Q: What does r2SCAN+rVV10 give for the reaction La-O + H2O → La-OH + H-O of one molecule with one La-O bond in amorphous La₂Hf₂O₇ network (2.42 Å reactive La–O bond, one picked for a low TS, attacked La: 6 O neighbours, leaving-group O: 1 Hf and 2 La neighbours at 104° and 131° to the bond, product state) (remark: a learned potential made the glass; other bonds change too; the attacked bond doesn't fully break)?
A: The Bader effective charge of the La being attacked is 2.21 e, the partial charge (Bader) on the leaving O is -1.35 e, the net Bader charge on the reacting molecule's O is -1.36 e and the transferred-H Bader charge is 0.64 e.